DFT results

[hybrid DFT (HSE06)] Se-site Cl in free-standing 1T-PtSe2 single layer (remark: such sites, shapes and spins missed their lab check): distance from the Cl atom to its nearest neighbour, Pt (charge -1) = 2.39 Å, Bader charge of the Cl atom (charge -1) = -0.49 e